In dopant on the Zn sublattice at the (21$\bar{3}$0)-plane 180° domain wall in wurtzite ZnO (stepped IDB* (a kink each 2½ cells), propagating through movement of those kinks, net defect charge +1, one defect in each 89 Å² of wall) was studied in r²SCAN+rVV10, where its distance from In to its nearest bonded neighbour at the lowest-energy domain-wall site equals 2.03 Å, its Bader atomic charge of In in the minimum-energy configuration at the domain wall equals 1.85 e, its shortest bond distance around In in the more stable domain equals 2.05 Å and its AIM charge of In (Bader partitioning) in the domain of lowest energy equals 1.84 e.